W2N (ditungsten nitride) (space group I41/amd), random distribution of nitrogen vacancies, 36% of N sites, equivalent to 12.0 per 100 total lattice sites, no thermal vibrations, isotropic average by PBEsol + Kubo-Greenwood (remark: not checked against measurements) => residual (zero-temperature) resistivity 90.4 μΩ·cm, residual resistivity per unit defect concentration 7.5 μΩ cm per % of sites
TaN (space group P-6m2), randomly placed Cl atoms on N sites, 11.8 per 100 lattice sites, or 24% of the N sites, atoms at rest, averaged over directions by PBEsol + Kubo-Greenwood (remark: not checked against measurements; over 15% unsure, as the sampled cells differ; unreliable and perhaps mostly an artifact, as the method gives even the perfect crystal a sizable resistivity; the host has few or slow carriers, so it may be off severalfold; the lattice partly rebuilt itself on relaxing; a cell changed shape, which a film might not allow; not fully relaxed) => residual (zero-temperature) resistivity 216 μΩ·cm, residual resistivity per unit defect concentration 18 μΩ cm per % of sites
Ir (space group Fm-3m), randomly placed Al atoms on Ir sites, 2.9 per 100 lattice sites, atoms at rest, averaged over directions by r2SCAN + Kubo-Greenwood on PBEsol geometries (remark: not checked against measurements; spin-orbit coupling, which is left out, would probably raise it) => residual (zero-temperature) resistivity 10.9 μΩ·cm, residual resistivity per unit defect concentration 3.8 μΩ cm per % of sites
TiC (titanium monocarbide) (space group Fm-3m), random substitution of carbon by hydrogen, 12% of C sites, equivalent to 5.8 per 100 total lattice sites, no thermal vibrations, isotropic average by LDA + Kubo-Greenwood on PBEsol geometries (remark: not checked against measurements) => residual (zero-temperature) resistivity 195 μΩ·cm, residual resistivity per unit defect concentration 34 μΩ cm per % of sites
WSi2 (tungsten disilicide) (space group I4/mmm), site-exchange disorder, S_LRO = 0.50, versus 1 for the ordered crystal and 0 for random site occupancy, static ions, orientational average by PBEsol + Kubo-Greenwood (remark: not checked against measurements; the host has few or slow carriers, so it may be off severalfold; spin-orbit coupling, which is left out, would probably raise it; the lattice partly rebuilt itself on relaxing; a cell changed shape, which a film might not allow) => residual (zero-temperature) resistivity 241 μΩ·cm
TiSi2 (titanium disilicide) (space group Fddd), random substitution of silicon by phosphorus, 4% of Si sites, equivalent to 2.9 per 100 total lattice sites, no thermal vibrations, isotropic average by PBEsol + Kubo-Greenwood (remark: not checked against measurements; the extrapolation to zero broadening is over 20% unsure; may be somewhat high, as the method gives the perfect crystal a resistivity too) => residual (zero-temperature) resistivity 5.3 μΩ·cm, residual resistivity per unit defect concentration 1.9 μΩ cm per % of sites
amorphous solid Cu80O20, rapidly cooled from the melt, vibrations excluded by PBEsol + Kubo-Greenwood (remark: the same calculation in r2SCAN missed its lab check on glasses; a learned potential made the glass) => residual electrical resistivity ρ_res 262 μΩ·cm
NiSi (nickel monosilicide) (space group Pnma), C atoms randomly occupying interstitial sites, defect-to-lattice-site ratio 6.2:100, initialized at the site selected by a machine-learned force field, phonons excluded, orientational average by PBEsol + Kubo-Greenwood (remark: not checked against measurements; the interstitials may not be on their most stable site; another site could change it twofold or more; many defects may have changed form on relaxing; a cell changed shape, which a film might not allow) => residual (zero-temperature) resistivity 136 μΩ·cm, residual resistivity per unit defect concentration 22 μΩ cm per % of sites
IrAl (space group Pm-3m), N atoms randomly occupying interstitial sites, defect-to-lattice-site ratio 2.8:100, initialized at the site selected by a machine-learned force field, phonons excluded, orientational average by LDA + Kubo-Greenwood on PBEsol geometries (remark: not checked against measurements; the extrapolation to zero broadening is over 20% unsure; spin-orbit coupling, which is left out, would probably raise it; the interstitials may not be on their most stable site; another site could change it twofold or more; many interstitials left their starting site) => residual (zero-temperature) resistivity 73.4 μΩ·cm, residual resistivity per unit defect concentration 26 μΩ cm per % of sites
IrSi (iridium monosilicide) (space group Pnma), random distribution of iridium vacancies, 24% of Ir sites, equivalent to 12.0 per 100 total lattice sites, no thermal vibrations, isotropic average by PBEsol + Kubo-Greenwood (remark: not checked against measurements; over 15% unsure, as the sampled cells differ; the true value may be far higher, owing to localization; part may come from the host's own distortion; a cell changed shape, which a film might not allow) => residual (zero-temperature) resistivity 556 μΩ·cm, residual resistivity per unit defect concentration 46 μΩ cm per % of sites
W (tungsten) (space group Im-3m), B atoms randomly occupying interstitial sites, mean over directions with stationary atoms, 12.0 defects for every 100 sites of the host lattice by LDA + Kubo-Greenwood on PBEsol geometries (remark: not checked against measurements; spin-orbit coupling, which is left out, would probably raise it) => residual (zero-temperature) resistivity 65.4 μΩ·cm, residual resistivity per unit defect concentration 5.5 μΩ cm per % of sites
ZrN (zirconium mononitride) (space group Fm-3m), random substitution of nitrogen by hydrogen, 24% of N sites, equivalent to 12.0 per 100 total lattice sites, no thermal vibrations, isotropic average by PBEsol + Kubo-Greenwood (remark: not checked against measurements) => residual (zero-temperature) resistivity 149 μΩ·cm, residual resistivity per unit defect concentration 12 μΩ cm per % of sites
Ta2N (ditantalum nitride) (space group P-3m1), random substitution of tantalum by titanium, 18% of Ta sites, equivalent to 12.1 per 100 total lattice sites, no thermal vibrations, isotropic average by r2SCAN + Kubo-Greenwood on PBEsol geometries (remark: not checked against measurements; the extrapolation to zero broadening is over 20% unsure) => residual (zero-temperature) resistivity 10.0 μΩ·cm, residual resistivity per unit defect concentration 0.82 μΩ cm per % of sites
NiSi2 (nickel disilicide) (space group Fm-3m), random substitution of silicon by germanium, 9% of Si sites, equivalent to 5.8 per 100 total lattice sites, no thermal vibrations, isotropic average by LDA + Kubo-Greenwood on PBEsol geometries (remark: not checked against measurements; the extrapolation to zero broadening is over 20% unsure) => residual (zero-temperature) resistivity 6.6 μΩ·cm, residual resistivity per unit defect concentration 1.1 μΩ cm per % of sites
Ti (titanium) (space group P63/mmc), B atoms randomly occupying interstitial sites, mean over directions with stationary atoms, 12.0 defects for every 100 sites of the host lattice by r2SCAN + Kubo-Greenwood on PBEsol geometries (remark: not checked against measurements; the lattice partly rebuilt itself on relaxing; a cell changed shape, which a film might not allow) => residual (zero-temperature) resistivity 189 μΩ·cm, residual resistivity per unit defect concentration 16 μΩ cm per % of sites
Al3Lu (space group Pm-3m), random substitution of aluminum by lutetium, 8% of Al sites, equivalent to 5.8 per 100 total lattice sites, no thermal vibrations, isotropic average by r2SCAN + Kubo-Greenwood on PBEsol geometries (remark: not checked against measurements) => residual (zero-temperature) resistivity 71.1 μΩ·cm, residual resistivity per unit defect concentration 12 μΩ cm per % of sites
MoSi2 (molybdenum disilicide) (space group I4/mmm), H atoms randomly occupying interstitial sites, mean over directions with stationary atoms, 5.8 defects for every 100 sites of the host lattice by PBEsol + Kubo-Greenwood (remark: not checked against measurements; the extrapolation to zero broadening is over 20% unsure; may be somewhat high, as the method gives the perfect crystal a resistivity too; the host has few or slow carriers, so it may be off severalfold) => residual (zero-temperature) resistivity 11.5 μΩ·cm, residual resistivity per unit defect concentration 2.0 μΩ cm per % of sites
Al3Sc (space group Pm-3m), randomly placed interstitial C atoms, 5.8 per 100 lattice sites, atoms at rest, averaged over directions by r2SCAN + Kubo-Greenwood on PBEsol geometries (remark: not checked against measurements) => residual (zero-temperature) resistivity 74.2 μΩ·cm, residual resistivity per unit defect concentration 13 μΩ cm per % of sites
Al4Ca (space group I4/mmm), antisite disorder, long-range order parameter 0.75, where 1 is ordered and 0 random, atoms at rest, averaged over directions by PBEsol + Kubo-Greenwood (remark: not checked against measurements; the lattice partly rebuilt itself on relaxing; a cell changed shape, which a film might not allow) => residual (zero-temperature) resistivity 100 μΩ·cm
Pd2Si (palladium silicide) (space group P-62m), random substitution of palladium by silicon, 18% of Pd sites, equivalent to 12.2 per 100 total lattice sites, no thermal vibrations, isotropic average by PBEsol + Kubo-Greenwood (remark: not checked against measurements; part may come from the host's own distortion; the lattice partly rebuilt itself on relaxing; a cell changed shape, which a film might not allow) => residual (zero-temperature) resistivity 157 μΩ·cm, residual resistivity per unit defect concentration 13 μΩ cm per % of sites
TiN (titanium mononitride) (space group Fm-3m), random distribution of titanium vacancies, 12% of Ti sites, equivalent to 5.8 per 100 total lattice sites, no thermal vibrations, isotropic average by r2SCAN + Kubo-Greenwood on PBEsol geometries (remark: not checked against measurements) => residual (zero-temperature) resistivity 64.4 μΩ·cm, residual resistivity per unit defect concentration 11 μΩ cm per % of sites
RuAl (ruthenium aluminide) (space group Pm-3m), random distribution of aluminum vacancies, 24% of Al sites, equivalent to 11.8 per 100 total lattice sites, no thermal vibrations, isotropic average by r2SCAN + Kubo-Greenwood on PBEsol geometries (remark: not checked against measurements; run without spin, though such a defect may be magnetic) => residual (zero-temperature) resistivity 81.3 μΩ·cm, residual resistivity per unit defect concentration 6.9 μΩ cm per % of sites
Co (space group P63/mmc), randomly placed P atoms on Co sites, 6.2 per 100 lattice sites, begun with parallel moments, atoms at rest, averaged over directions, two spin channels in parallel by PBEsol + Kubo-Greenwood (remark: not checked against measurements; spin mixing could raise it; functionals differ widely on it) => residual (zero-temperature) resistivity 44.9 μΩ·cm, residual resistivity per unit defect concentration 7.2 μΩ cm per % of sites
CuAl2 (copper dialuminide) (space group I4/mcm), random distribution of aluminum vacancies, 4% of Al sites, equivalent to 2.9 per 100 total lattice sites, no thermal vibrations, isotropic average by PBEsol + Kubo-Greenwood (remark: not checked against measurements) => residual (zero-temperature) resistivity 12.8 μΩ·cm, residual resistivity per unit defect concentration 4.5 μΩ cm per % of sites
VSi2 (vanadium disilicide) (space group P6222), random distribution of silicon vacancies, 9% of Si sites, equivalent to 5.8 per 100 total lattice sites, no thermal vibrations, isotropic average by LDA + Kubo-Greenwood on PBEsol geometries (remark: not checked against measurements; the host has few or slow carriers, so it may be off severalfold) => residual (zero-temperature) resistivity 165 μΩ·cm, residual resistivity per unit defect concentration 28 μΩ cm per % of sites
NiAl (space group Pm-3m), randomly placed Ni vacancies, 11.8 per 100 lattice sites, or 24% of the Ni sites, atoms at rest, averaged over directions by r2SCAN + Kubo-Greenwood on PBEsol geometries (remark: not checked against measurements) => residual (zero-temperature) resistivity 40.4 μΩ·cm, residual resistivity per unit defect concentration 3.4 μΩ cm per % of sites
Cu (copper) (space group Fm-3m), random substitution of copper by silicon, mean over directions with stationary atoms, 2.9 defects for every 100 sites of the host lattice by r2SCAN + Kubo-Greenwood on PBEsol geometries (remark: not checked against measurements) => residual (zero-temperature) resistivity 7.9 μΩ·cm, residual resistivity per unit defect concentration 2.7 μΩ cm per % of sites
Al (aluminum) (space group Fm-3m), N atoms randomly occupying interstitial sites, mean over directions with stationary atoms, 2.9 defects for every 100 sites of the host lattice by PBEsol + Kubo-Greenwood (remark: not checked against measurements) => residual (zero-temperature) resistivity 10.1 μΩ·cm, residual resistivity per unit defect concentration 3.5 μΩ cm per % of sites
Ni5Al3 (space group Cmmm), site-exchange disorder, S_LRO = 0.76, versus 1 for the ordered crystal and 0 for random site occupancy, static ions, orientational average by PBEsol + Kubo-Greenwood (remark: not checked against measurements; a cell changed shape, which a film might not allow) => residual (zero-temperature) resistivity 79.3 μΩ·cm
YAl (space group Cmcm), site-exchange disorder, S_LRO = 0.00, versus 1 for the ordered crystal and 0 for random site occupancy, static ions, orientational average by LDA + Kubo-Greenwood on PBEsol geometries (remark: not checked against measurements; even the perfect host changes shape in PBEsol, so it may not keep this structure; the lattice partly rebuilt itself on relaxing; a cell changed shape, which a film might not allow) => residual (zero-temperature) resistivity 192 μΩ·cm
HfN (space group Fm-3m), randomly placed Hf vacancies, 2.9 per 100 lattice sites, or 6% of the Hf sites, atoms at rest, averaged over directions by LDA + Kubo-Greenwood on PBEsol geometries (remark: not checked against measurements) => residual (zero-temperature) resistivity 15.3 μΩ·cm, residual resistivity per unit defect concentration 5.3 μΩ cm per % of sites
TiSi (titanium monosilicide) (space group Pnma), random distribution of titanium vacancies, 6% of Ti sites, equivalent to 3.1 per 100 total lattice sites, no thermal vibrations, isotropic average by r2SCAN + Kubo-Greenwood on PBEsol geometries (remark: not checked against measurements; may be somewhat high, as the method gives the perfect crystal a resistivity too; the host has few or slow carriers, so it may be off severalfold) => residual (zero-temperature) resistivity 149 μΩ·cm, residual resistivity per unit defect concentration 48 μΩ cm per % of sites